DFT results

Formula	Symmetry	System	Functional	Remark	Result
monoclinic PdGa3Sn	#11	(0 1 0) face, 5.8 Å film	HSEsol	doubtful: it includes the strain energy of another functional's geometry	E_surf 0.83 J/m^2
hexagonal NiZn2Al6	#189	(10-10) face, 17.9 Å film	hybrid DFT (HSE06)	doubtful: the k-mesh, or the interpolation on it, may be too coarse	average DOS within approximately ±0.2 eV of the Fermi level 0.244 states/eV per atom
cubic ZrAg2In	#225	(1 1 0) face, 4.7 Å film	DFT (r2SCAN)	-	electron work function 4.00 eV
cubic Nb2MoCo	#225	-	DFT-LDA	-	total magnetic moment per atom 0.21 μB/atom
monoclinic Ti5MoC6	#12	(0 1 0) face, 4.6 Å film	DFT (PBEsol)	-	E_surf 3.81 J/m^2
rhombohedral TaW2Mo2	#166	Hf dopant on a W site, 1 in 14	DFT (PBEsol)	-	average DOS within approximately ±0.4 eV of the Fermi level 0.456 states/eV per atom
Hf4Zr3N7	C2/m	neutral N vacancy (site 2 of 4), 42-atom cell, from the pure elements	DFT (r2SCAN)	doubtful	defect formation enthalpy ΔH_f 3.56 eV
AgCrTe2	R-3m	(10-10) surface, 5.7 Å film	DFT (r2SCAN)	-	electron work function 5.07 eV
monoclinic Sb2STe2	#6	nanosheet, 2 layers	r2SCAN+D3(BJ)	doubtful	VBM depth below vacuum 5.36 eV
orthorhombic LaPt4Zn	#65	Al dopant on a Zn site, 1 in 6	r2SCAN+SOC	doubtful: it includes the strain energy of another functional's geometry	substitution energy E_sub -1.20 eV
rhombohedral Sr4AuN2I	#166	neutral Sr vacancy (site 2 of 2), 32-atom cell	r2SCAN+D3(BJ)	-	net magnetic moment of the simulation cell (spin only) 2 Bohr magnetons; maximum spin magnetic moment on a single atom 0.630 Bohr magnetons
Sr6RhPt	P-31c	neutral Rh vacancy, 32-atom cell	TM	-	average DOS within approximately ±0.4 eV of the Fermi level 0.712 states/eV per atom